Simulation summary

EAM (force field) gives ordered Ti3Mo0.5W1.5Al (I4mm) (remark: doubtful: it relaxed to a cell whose proportions differ from the given one's by over 8%) a Hill shear modulus of 57.68 GPa, a modulus of elasticity (Hill average) of 152.9 GPa, a maximum phonon frequency at Γ (simulation cell) of 287.1 cm^-1, an energy of mixing ΔE_mix (reference states: Ti3Mo2Al and Ti3W2Al, both in space group P4/mmm) of -0.255 meV/atom, a Hill-averaged Poisson ratio of 0.326 and a longitudinal sound speed in the polycrystalline material of 5.264 km s⁻¹.
r2SCAN meta-GGA gives MoPt5 (P-62m) a DOS within ~0.2 eV of EF of 1.136 states/eV per atom, a ħω_p (directional average) of 3.907 eV, an intraband plasma frequency ωp (E ∥ ab) of 4.324 eV, an unscreened plasma frequency along c of 2.896 eV, a (ρλ)_avg over directions of 10.10 10⁻¹⁶ Ω m² and a basal-plane resistivity scaling figure of merit (ρ0λ) of 8.472 10⁻¹⁶ Ω m².
HSE06 hybrid DFT gives ordered Ge0.5Si2.5C (Pmm2) a V/N of 14.8 Å3/atom.
DFT (PBEsol) predicts that MgCu2SiS2Se2 (Fmm2) has a heat of formation of -0.63 eV atom⁻¹.
HSE06 hybrid DFT gives BaCdBO3F (P-6) (keeping the BaZnBO3F lattice) a calculated VBM–CBM gap of 4.51 eV.
TPSS predicts that GaAl2As3 (P31m) has a directional harmonic mean hole mass ⟨1/mh*⟩⁻¹ of 0.240 m_0.
DFT (PBEsol) predicts that Mg2AlNbO6 (R3) has a frequency of the lowest Γ-point optical mode (negative values denote imaginary frequencies) of 208.0 cm^-1, a mean electronic dielectric constant ε∞ of 4.276, a static refractive index n(0) averaged over directions of 2.068 and a refractive index difference ne − no of -0.008.
PET-OMat-S (machine-learned potential) gives PdNi2Al (P4/mmm) (at 5 gigapascals) a frequency of the lowest Γ-point optical mode (negative values denote imaginary frequencies) of 152.5 cm^-1.
HSE06+D3(BJ) gives ZrSn2Se6 (R-3) a V/N of 24.7 Å3/atom.
PET-MAD-S 1.6 (machine-learned potential) gives ThSi2-type BaGe2 a heat of formation of -0.59 eV atom⁻¹.
DFT (PBEsol) predicts that TaTiSi (Fmmm) has a heat of formation of -0.70 eV atom⁻¹.
r2SCAN+rVV10 predicts that ordered Ba0.5Ca0.5S2 (P2/c) has a heat of formation of -1.66 eV atom⁻¹.